First-principles data

When an excess oxygen atom in a-W36Si14N50 (average over simulation cells, zero-point energy not included) is calculated with PBEsol on rescaled r2SCAN geometries (remark: not checked against measurements; a learned potential made the glass), the incorporation energy per atom at the most stable site (triplet O2 gas reference) is -3.88 eV.
We ran r2SCAN+rVV10 on a Mo atom (in C6MoO6; bonded to 6 C) of reacted Mo(CO)6 (turned into C6H2MoNO6 (with NH2 from the slab, on Si)) on a-Si3N4 with 4.3 NH2/nm² and 4.3 NH/nm² (areal coverage of 0.86 per square nanometer) (remark: one small patch, and a learned potential made the glass; the surface is metastable, as it has a lower form; other products may be lower) and found that its shortest Mo–C bond length is 2.03 Å, its maximum Mo–C bond length is 2.19 Å and its height above the topmost non-hydrogen atom of the adsorbate-free surface is 2.1 Å.
We ran transition-state theory on r2SCAN+rVV10 on the reaction O-H* + MoCl5 → O-MoCl4* + HCl at a full inhibitor layer of phenol (bound by phenol + OH* → C6H5O* + H2O; 3.6 per nm²) on non-crystalline Al2O3 with 7.2 surface OH groups per square nanometer (supercell area 1.11 nm², p_gas = 10 Pa) (remark: not checked against measurements; from a constrained structure, not a true saddle; one patch of a glass that a learned potential made; the slab has a lower form; with estimated vibrations) and found that its log10 of the forward prefactor in s⁻¹ at 400 °C, with the adsorbed state as the initial state is 10.3 and its log10 of the rate constant from the adsorbed state in s⁻¹ at 400 °C is -6.0.
We ran PBEsol on antiperovskite AlSc3C (Pm-3m, #221) (DFT-r2SCAN optimised crystal structure) (remark: its Fermi surface is small, so slight doping could change this greatly) and found that its Sharvin conductance per unit area through the (001) plane is 0.0428 ×10¹⁵ S/m², its Sharvin conductance per unit area through the (110) plane is 0.0395 ×10¹⁵ S/m² and its Sharvin conductance per unit area through the (111) plane is 0.0398 ×10¹⁵ S/m².